Calculated properties

sinoite (disilicon dinitride oxide), copper on the silicon site, spin state with total moment 4 μB for defect charge +1 and 3 μB for defect charge 0 | DD-r²SCAN (remark: such barriers missed their lab check, and real ones can be far lower) | Marcus activation energy for hole capture by the defect in charge state 0 0.06 eV
beta-gallium oxide in #12, rhenium on the gallium site, 6-coordinate Ga site, mean Ga–O bond length 2.00 Å, spin-only moments 0 μB (charge +4) and 1 μB (charge +3), charge +4 in a higher-lying local minimum | DD-r²SCAN (remark: the carrier changes its orbital on the way; such barriers missed their lab check, and real ones can be far lower) | E$_b$ (Marcus), electron capture, q = +4 2.50 eV
quartz (silica) in #154, defect pair of a hydrogen interstitial defect and germanium on the silicon site, spin state with total moment 0 μB for defect charge +1 and 1 μB for defect charge 0 | HSE06 (remark: it has rearranged away from the named sites; one charge is never the lowest (negative U); other motions may carry the capture; one vibration describes it poorly; such barriers missed their lab check, and real ones can be far lower) | E$_b$ (Marcus), electron capture, q = +1 0.00 eV
bixbyite indium oxide in #206, defect pair of a vacancy on the indium sublattice and gallium on the indium site, In sites: CN = 6 to O, d$_{avg}$ = 2.19 Å, and CN = 6 to O, d$_{avg}$ = 2.19 Å, M = 1 μB (q = 0), 0 μB (q = -1) | HSE06 (remark: a lower electronic state was found; the host also self-traps holes; such barriers missed their lab check, and real ones can be far lower) | Marcus activation energy for hole capture by the defect in charge state -1 0.11 eV
Si (silicon), defect pair of substitutional indium and substitutional gallium, spin state with total moment 0 μB for defect charge 0 and 1 μB for defect charge -1 | r2SCAN (remark: such barriers missed their lab check, and real ones can be far lower) | E$_b$ (Marcus), electron capture, q = 0 0.08 eV | Marcus activation energy for hole capture by the defect in charge state -1 0.11 eV
wurtzite GaN in P63mc, Ca on Ga's site next to Si on Ga's site, net spin 1 μB at charge +1 and 0 μB at charge 0 | r2SCAN (remark: one charge would lose its carrier to a band; from an extrapolated curve; such barriers missed their lab check, and real ones can be far lower) | Marcus activation energy for hole capture by the defect in charge state 0 0.13 eV
BN in F-43m, vacancy of N, net spin 0 μB at charge +1 and 1 μB at charge 0 | r2SCAN (remark: the carrier changes its orbital on the way; such barriers missed their lab check, and real ones can be far lower) | E$_b$ (Marcus), electron capture, q = +1 0.01 eV
4H-silicon carbide, defect pair of silicon on the carbon site and magnesium on the silicon site, on the quasi-cubic site of C and the quasi-cubic site of Si, net spin 1 μB at charge +3 and 2 μB at charge +2 | HISS (remark: it has rearranged away from the named sites; one charge is never the lowest (negative U); one vibration describes it poorly; such barriers missed their lab check, and real ones can be far lower) | E$_b$ (Marcus), electron capture, q = +3 0.86 eV | Marcus activation energy for hole capture by the defect in charge state +2 0.24 eV